With r2SCAN+rVV10, we obtain for amorphous Sb55Ge10Te26Se9 (remark: a learned potential made the glass; this method failed its lab check; its conductivities tend to be low) a Allen-Feldman thermal conductivity (600 K) of 0.156 W/(m K).
Calculations on melt-quenched amorphous Al0.49Si0.32Hf0.19O1.276N0.319 with r2SCAN+rVV10 (remark: a learned potential made the glass; this method failed its lab check; its conductivities tend to be low) yield a Allen-Feldman thermal conductivity (600 K) of 1.20 W/(m K).
Calculations on melt-quenched amorphous 82.4SiO2-17.6P2O5 (mol%) with r2SCAN+rVV10 (remark: a learned potential made the glass; this method failed its lab check; its conductivities tend to be low) yield a Allen-Feldman thermal conductivity (100 K) of 0.415 W/(m K), a Allen-Feldman thermal conductivity (150 K) of 0.574 W/(m K), a Allen-Feldman thermal conductivity (200 K) of 0.687 W/(m K), a Allen-Feldman thermal conductivity (250 K) of 0.770 W/(m K), a Allen-Feldman thermal conductivity (400 K) of 0.919 W/(m K) and a Allen-Feldman thermal conductivity (500 K) of 0.975 W/(m K).
Calculations on melt-quenched amorphous P13Se87 with r2SCAN+rVV10 (remark: a learned potential made the glass; this method failed its lab check; its conductivities tend to be low) yield a Allen-Feldman thermal conductivity (600 K) of 0.142 W/(m K).